Computed values

1. α-cristobalite SiO<sub>2</sub>(101) surface with 4.9 single silanol groups per nm², band of the bend of CH bonded to two C and Ru (mixed with the C-C stretch of CH bonded to two C and Ru; the 3rd highest in wavenumber of 5 such; 2 modes per cell) at the reacting site before the step O-Ru(C5H5)* + H2O + H2O → O-Ru(OH)* + CpH + H2O (earlier: RuCp2 binds at O-H and loses Cp as CpH), cell area 1.6 nm²: PBEsol (remark: such values missed their lab check in r2SCAN+rVV10) intensity-weighted mean harmonic frequency 1024 cm^-1